DFT results

beta-tungsten diphosphide, W-site Au (AuW), 1-in-12 replacement by DFT-r2SCAN -> lattice parameter a 3.185 angstrom, lattice parameter b 11.28 angstrom, unit cell dimension c 5.022 angstrom, average distance from the dopant site to its 7 nearest neighbors 2.614 angstrom, per-atom volume change ΔV/V0 1.614 %
LaRu2In2B (space group P4/mmm), neutral He interstitial, 24-atom cell by DFT-r2SCAN -> greatest distance moved by any host atom 0.103 angstrom
MgZn4 (space group #12), Zn-site Al (AlZn) (site 1 of 2), 1-in-24 replacement by DFT-HSE06 (remark: doubtful) -> N(E) within ~0.4 eV of EF 0.271 states/eV per atom
Cd8SeTe7 (space group #156), Te-site Bi (BiTe) (site 1 of 7), 1-in-21 replacement by r²SCAN+D4 -> substitution energy 2.14 eV